When cyclo[C(CHCH2)CHCHCHCH]* + * → cyclo[C(CHCH)CHCHCHCH]* + H* over Rh(100) is calculated with rev-vdW-DF2, the breaking C-H bond distance at the TS is 1.62 angstrom, the rigid-slab imaginary frequency at the first-order saddle point, given as a positive number is 786 cm⁻¹, the net atomic Bader charges summed over the adsorbate in the transition state is -0.37 e and the ΔE_ZPE‡ for the forward reaction is -0.15 eV.
When K impurity in W (Im-3m, no. 229) is calculated with optB86b-vdW on r²SCAN geometries (remark: the same calculation in r2SCAN missed its lab check on differences between solutes), the equilibrium activation energy for diffusion by the vacancy mechanism, relative to its most stable site is 4.48 eV.
We ran HSE06 on r²SCAN geometries on an O atom (neighbours Ga at 1.84 Å (which has 4 O), Zn at 1.89 Å (4 O), Ga at 1.90 Å (4 O); 2.04 Å from the defect) at an O vacancy (charge +2; the missing O was bonded to 1 Ga and 2 Zn; nearest metals Zn at 1.9 Å, Ga at 2.2 Å, Zn at 2.6 Å, Ga at 3.2 Å and Ga at 3.9 Å) in amorphous gallium-zinc oxide (1:2 Ga:Zn) (remark: such values missed their lab check; a learned potential made the glass; includes a lasting rearrangement of the glass) and found that its ¹⁷O quadrupole coupling constant (C_Q) is 6.02 MHz and its asymmetry η_Q of the quadrupole coupling tensor is 0.77.
We ran rev-vdW-DF2 on the dissociation of adsorbed NH3 into adsorbed NH2 and H on CH2CHCH2-precovered Ir(211) (1.8 CH2CHCH2 per nm²) (cell cross-section 1.09 nm^2) (remark: this method missed its lab check on clean surfaces' barriers; any barrier to entering the layer is left out) and found that its E_TS − E(gas-phase reactant) is -0.22 eV.
When the (Sc_{Hf} + V_{O}) complex in hafnium zirconium oxide (HfZrO4) (Pc, no. 7) (O position, neighbour shell 2 Hf + 2 Zr averaging 2.19 Å, spin moment 0 μB at q = -1, 1 μB at q = -2) is calculated with HSE06 + one-dimensional multiphonon theory (remark: the pair isn't bound at some charges; such values missed their lab check badly, and real capture can be far faster), the direct multiphonon-emission cross section for conduction-band electron capture at room temperature, q = -1 is 5.3e-17 cm², the direct multiphonon-emission cross section for conduction-band electron capture at 150 K, q = -1 is 1e-17 cm², the direct multiphonon-emission cross section for conduction-band electron capture at 450 K, q = -1 is 1.2e-16 cm², the C_n (300 K, direct multiphonon capture, defect charge q = -1 before capture) is 4.6e-10 cm³/s and the thermal activation energy of σ_n near 300 K, electron capture at q = -1 is 0.06 eV.
We ran optB86b-vdW on a bilayer of ZrSSe (S-Zr-Se from the bottom) in AbC BcA stacking (bottom-up stacking notation, uppercase anions) (remark: not checked against measurements) and found that its VBM relative to the vacuum level above is -5.961 eV and its CBM vs. vacuum (top surface) is -5.480 eV.
We ran r²SCAN-D4/SMD//B3LYP-D4 on aqueous Si-N bond cleavage of Si(NH2)2-NH in the Si(NH2)2NH(SiH2NH)3 ring (silicon nitride cluster model) by water (associative route in pure H₂O, 3 explicit waters in addition to the reactants) (remark: this method missed its lab check; the change with temperature is unreliable; ωB97M-V's Si-N barriers are far below those from measured etch rates) and found that its log10 of the pseudo-first-order Eyring rate constant per bond in s⁻¹ at 80 °C in pure water is 0.5 and its log10 of the pseudo-first-order Eyring rate constant per bond in s⁻¹ at 160 °C in pure water is 1.1.
We ran RPBE//rev-vdW-DF2 on the reaction Ru(hfac)2(CO)2* → Ru(hfac)2(CO)* + CO* on Ru(0001) precovered with 0.6 hfac per nm² (1.59 nm² cell, hfac: hexafluoroacetylacetonate) (remark: an adsorbed state may be short-lived; the reactant is unbound in this method, so this means little; the top lies below the separated reactants or products) and found that its activation barrier relative to the adsorbed reactant is -0.65 eV.
We ran DFT (PBEsol) on beryllium and hafnium co-doped AlN, rocksalt phase, at 8.33% and 8.33% of the cation sites, respectively (no applied stress, one SQS realization with cell contents Al40Be4Hf4N48) (remark: the same calculation in r2SCAN+rVV10 missed its lab check) and found that its total energy relative to the wurtzite structure is 178.0 meV per formula unit.
When an ordered monolayer of the thiol C6H6S (R-SH → RS* + H*, R = phenyl, H* on a surface anion) on clean RuO2(110) surface (5.1 molecules per square nanometre, with 2 in the computational cell) is calculated with rev-vdW-DF2 (remark: this kind of calculation missed its lab check; r2SCAN+rVV10's magnetism here may be an artefact; such changes were mostly too negative; without spin, though the layer may be magnetic), the ΔWF upon coating is -2.05 eV.
When GaAlAs2 (P-4m2) at a substitutional Cd doping level of 1.4×10²¹/cm³ (12.5% of Al positions) (ordered alloy phase, periodic dopants in the neutral charge state, undoped r2SCAN lattice vectors, spin-orbit effects omitted) is calculated with LAK on r²SCAN geometries (remark: not checked against measurements), the Fermi-surface spectral weight of the unfolded band is 66 %, the projection of the band onto Cd atoms at the Fermi surface is 7.5 % and the replaced-atom character of the undoped band at the Fermi surface is 1.1 %.
We ran CCSD(T)//ωB97X-D3(BJ) on electron-impact ion-pair formation from gas-phase Co(CO)3(NO) yielding Co(CO)3⁺ and NO⁻ (remark: not checked against measurements; some of this molecule's thresholds have a large triples correction) and found that its minimum energy thermochemically required for the reaction at 0 K is 9.56 eV.
When Nb_{Ge} in α-Ge (at the measured lattice, charge -1, spin 1, about Td symmetry, nucleus: Nb with 4 Ge at 2.53 Å, part of the defect and with the most spin) is calculated with DD-PBE0 on HSE06 geometries (remark: transition-metal guests' couplings missed their lab check; much of the isotropic part may be the PAW potential's error; the PAW potential put a test molecule's isotropic part far off; the orbital term is left out, and may be large), the A_iso(⁹³Nb) is -11.9 MHz.
We ran DFT (PBEsol) on O at a vacancy of Ru near Ru on Al's site in Ru-Al compound Ru2Al3 (I4/mmm, no. 139) (replacing one 2a Al atom) (remark: not checked against measurements) and found that its E_f − E_f(O_i–V_Al), with V_Al on the 2a site is -1.44 eV.
When CH2CHN(CH2)CH2* dissociation to CH2CHNCH2* + CH2* on Ni2Al3(10-11)-Al is calculated with RPBE//rev-vdW-DF2 (remark: not checked against measurements), the reaction energy with each species adsorbed separately is -1.06 eV.
We ran r²SCAN ΔSCF on an In atom (with a share of the trapped electrons; neighbours O at 2.09, 2.10 and 2.18 Å; nearest metal In at 2.81 Å; 2.47 Å from the defect) at an O vacancy holding one H (charge -1; as H on metal; the missing O was bonded to 3 In and 1 Zn; nearest metals Zn at 2.1 Å, In at 2.3 Å, In at 2.5 Å, In at 2.5 Å and In at 2.8 Å) in amorphous InGaZnO4 of low density (5.53 g/cm³) (remark: not checked against measurements; a learned potential made the glass; it may ionize in a larger cell; metals trap two of the electrons, and in HSE06 such forms are almost never as stable as charge +1; without the cell's charged background, about 0.2 eV higher per unit of positive charge) and found that its ΔBE(In 3d) relative to the In mean in the defect-free film is -0.55 eV.
When a C atom (in C7H12NOZr; bonded to H, 2 C and Zr; one of 5 alike) of the adsorbed product of the step O-Zr(C5H5)(NMe2)2* + H2O → O-Zr(C5H5)(NMe2)(OH)* + HNMe2 (earlier: ZrCp(NMe2)3 binds at O-H and loses NMe2 as HNMe2) on hydroxyl-terminated hexagonal La2O3(0001) with a surface OH density of 10.0 nm⁻² (adsorbed at a surface density of 0.83 × 10¹⁴ per cm²) is calculated with r²SCAN+rVV10 (remark: one of several forms of this termination; the surface is metastable, as it has a lower form; the product may have lower forms), the bond length d(C-H) is 1.08 angstrom, the interatomic distance between bonded C atoms is 1.41 angstrom, the bond length d(C-Zr) is 2.67 angstrom and the perpendicular height above the outermost heavy atom of the adsorbate-free substrate is 3.8 angstrom.
We ran HSE06 hybrid DFT on interstitial N near the interface of SiO2 on Si(001) (model 2) (1.3 Å into the Si from interface 1, bonded to 3 Si at charge +1, bonded to 3 Si at charge -1) (remark: one site in one model; includes a wider rearrangement of the stack; the defect moves or rebonds away from this site; this method missed its lab check) and found that its U_eff = E(q+1) + E(q−1) − 2E(q) at q = 0 is -0.03 eV.
We ran rev-vdW-DF2 + harmonic transition-state theory on outward H diffusion at TiSi(210) (Si/Ti termination) (axes b < c < a, the most weakly bound atom of an adsorbed layer of 10.3 H atoms/nm² (10 per cell), with the others left on the surface, from its most stable site 2.15 to 4.3 Å deep to that up to 2.15 Å deep, no tunneling) (remark: not checked against measurements; the saddle leads to a state with another adatom moved) and found that its log₁₀(k/s⁻¹) at 200 °C is 4.7, its log₁₀(k/s⁻¹) at 300 °C is 6.2 and its log₁₀(k/s⁻¹) at 400 °C is 7.3.
When the (Ca_{Al} + Ge_{Al}) complex in alpha-Al2O3 (charge +1, spin 1/2, about C1 symmetry, nucleus: O with 3 Al at 1.86 to 1.94 Å, 1 O at 2.12 Å and 1 Ca at 2.14 Å, 2.12 Å from the atom with the most spin) is calculated with HSE06 hybrid DFT, the PAW-sphere p spin population of the atom is 0.370 electrons.
When the reaction P-O + HCl → P-Cl + H-O of one molecule with one P-O bond in borophosphosilicate glass with three B and two P to 14 Si (modelled as Si28B6P4O75) (at one 1.56 Å bond picked for a low transition state, with the attacked P bonded to 4 O, and the leaving O to 1 P and 1 Si at an angle of 134° to the bond) is calculated with PBE0-D3(BJ) on r²SCAN+rVV10 geometries (remark: not checked against measurements; the glass is a bond-switching model), the pre-reaction complex (PRC) formation energy from the free gas molecule and the empty glass host is 0.18 eV.
When the (S_{O} + Ta_{Hf}) complex in m-HfO2 (most stable configuration of each charge state) is calculated with r2SCAN meta-GGA (remark: not checked against measurements), the relaxation volume (charge state -1, electron reservoir at the VBM) is 5.2 Å³ and the relaxation volume in charge state -1 with the Fermi level at the conduction band minimum is 4.4 Å³.
When an isolated [100] wire in vacuum, 0.57 nm in diameter, of tungsten nitride (W2N) (I4_1/amd, no. 141) (modeled as a periodic W6N3 cell of 9 atoms) is calculated with RPBE on rescaled r²SCAN geometries (remark: not checked against measurements; partly reconstructed from the ideal cut), the formation energy per atom relative to the parent bulk crystal at 0 K is 1.096 eV atom⁻¹ and the excess energy per unit nominal surface area at 0 K is 2.03 J/m².
When the (Se_{Si} + Se_{Si}) complex in Si-I (charge +1, spin 1/2, about D3d symmetry, nucleus: Si with 4 Si at 2.35 to 2.36 Å, 3.86 Å from the atom with the most spin, mean of 6 alike) is calculated with r²SCAN on HSE06 geometries (remark: probably depends on the cell's size; sensitive to the k-mesh), the Voronoi spin population of the atom is 0.006 electrons.